Task: estimate the AM05 result for monoclinic VNb3Ta2AsP5 (Cm) (remark: doubtful: it includes the strain energy of another functional's geometry).
Answer: energy of mixing from Ta2Nb4AsP5 and Ta2V4AsP5 in the Cm structure 16.38 meV/atom